Simulation summary

We ran r2SCAN+rVV10 shifted to the HSE06 gap on Tl2TbBiS4 [P2/m] and found that its long-wavelength limit of the optical refractive index n_∞ is 3.04, its electronic part of the relative permittivity (ε_el) is 9.26, its 589 nm refractive index is 3.59, its long-wavelength refractive-index anisotropy is 0.080, its birefringence at 589 nm is 0.216 and its E_onset (direct absorption, α = 1/μm) is 1.94 eV.
We ran r2SCAN shifted to the HSE06 gap + spin-orbit coupling on KTlSiF6 [P312] and found that its long-wavelength limit of the optical refractive index n_∞ is 1.47, its electronic part of the relative permittivity (ε_el) is 2.16, its 589 nm refractive index is 1.48, its long-wavelength refractive-index anisotropy is 0.008, its birefringence at 589 nm is 0.008 and its ν_d is 49.
We ran r2SCAN+rVV10 shifted to the HSE06 gap on Ni2In-type rubidium sulphide [P63/mmc] and found that its long-wavelength limit of the optical refractive index n_∞ is 1.91, its electronic part of the relative permittivity (ε_el) is 3.66, its 589 nm refractive index is 1.99, its long-wavelength refractive-index anisotropy is 0.045, its birefringence at 589 nm is 0.052 and its ν_d is 16.
We ran r2SCAN+rVV10 shifted to the HSE06 gap on BaAg2Pa2S7 [I4/mmm] and found that its long-wavelength limit of the optical refractive index n_∞ is 2.96, its electronic part of the relative permittivity (ε_el) is 8.76, its 589 nm refractive index is 3.68, its long-wavelength refractive-index anisotropy is 0.029, its birefringence at 589 nm is 0.417 and its E_onset (direct absorption, α = 1/μm) is 1.36 eV.